Simulation summary

When BiAsCr₂O₆ (R3) is calculated with PBE, the crystallographic density Dx is 6.517 g/cm³, the ⟨dNN⟩ is 1.975 Å, the a is 5.363 Å, the unit-cell edge length c is 14.85 Å and the mean As-site bond distance (CN = 6) is 2.248 Å.